ordered Ba1.5Ca0.5LaN2 [No. 6]
functional: PET-OMat-S (machine-learned potential)
remark: doubtful: it includes the strain energy of another functional's geometry
energy of mixing from Ca2LaN2 and Ba2LaN2 in the R-3m structure: 2.248 meV/atom